compound	symmetry	case	lab value	method	remark	result
ScSbSe₂Te	Cm	isolated sheet, thickness of 2 layers	-	HSE06+D3(BJ)	-	theoretical E_g^dir 0.858 eV
Sn3ZnO4	Amm2	sheet, 2 layers	-	LDA	-	theoretical E_g^dir 1.707 eV
MgZn₂N₂(11-20) surface	P-3m1	6.6 Å thick	-	HSE06	-	theoretical E_g^dir 1.860 eV
half-Heusler ThRhSb	-	-	-	r²SCAN+SOC	-	theoretical E_g^dir 1.270 eV
RbHS	P2₁/m	-	-	r²SCAN	-	theoretical E_g^dir 3.669 eV
Hg₃STe₂(010) surface	Imm2	6.7 Å thick	-	HSEsol	-	theoretical E_g^dir 1.468 eV
MgZn3O4	-	(100) film, about 11 Å thick, with Cd for the outermost Zn	-	HSE06	-	theoretical E_g^dir 2.483 eV
R-Nb₂O₅(010) surface	-	3.8 Å thick	bulk Nb2O5 (orthorhombic, Pbam): band gap = 3.5 eV	HSE06	-	theoretical E_g^dir 4.449 eV
TlInF3	C2/m	(110) surface, 16.7 Å film	-	HSEsol	-	theoretical E_g^dir 3.357 eV
TiSnPtS6	R3	sheet, 2 layers	-	HSEsol	doubtful: the cells may differ in a second way, such as a distortion that only some of them made, so their differences needn't come from the stated change	theoretical E_g^dir 1.913 eV
Ca₄PBr₅(010) surface	C2/m	8.3 Å thick	-	LDA	-	theoretical E_g^dir 1.665 eV
TlHBr₂	I4/mcm	-	-	HSE06	-	theoretical E_g^dir 3.438 eV; directional harmonic mean hole mass ⟨1/m_h*⟩⁻¹ 0.606 m0
Mg₂Sn₂GeO₈	C2/m	-	-	HISS	-	theoretical E_g^dir 5.353 eV; directional harmonic mean hole mass ⟨1/m_h*⟩⁻¹ 2.928 m0
TlCl	Fm-3m	(001) surface, 19.0 Å film	bulk TlCl (Pm-3m): smallest direct gap = 3.42 eV	HSE06	-	theoretical E_g^dir 3.700 eV
Sn₃S₅Se	P31m	isolated sheet, 1L	-	HISS	-	theoretical E_g^dir 2.915 eV; directional harmonic mean hole mass ⟨1/m_h*⟩⁻¹ 0.448 m0
CdZn₄S₂Se₃(11-20) surface	R3m	6.0 Å thick	-	HISS	-	theoretical E_g^dir 3.359 eV